compound, space group, theory, result
tetragonal PbSiGe₂, No. 115, DFT (LDA), mean density of states in a window of roughly ±0.2 eV centred on EF 0.103 states/eV per atom
orthorhombic AuPb₂Sn₂, No. 37, DFT-PBEsol, volume 26.6 Å³/atom